Simulation summary

* Pb2ZrTiO6 (lead zirconium titanium oxide) (space group No. 38), neutral vacant O site (VO) (next to 2 Ti), 30-atom supercell, referenced to the pure elements: PBEsol (remark: doubtful: it includes the strain energy of another functional's geometry) formation energy 4.74 eV
* HfSn2S6 (space group R-3), sheet, 1 layer: HSE06@PBE CBM depth below vacuum 5.46 eV